DFT results

## OH-terminated amorphous HfO2 (6.7 OH nm⁻²), reaction O-H* + HfCp(NMe2)3 → O-Hf(NMe2)3* + CpH (HfCp(NMe2)3 = (cyclopentadienyl)tris(dimethylamido)hafnium), 1.19 nm² cell
r2SCAN+rVV10 results
remark: crowded by its periodic images; one patch of a glass that a learned potential made; other bonds change too
Bader charge on the reacting Hf atom in the transition state: 2.45 e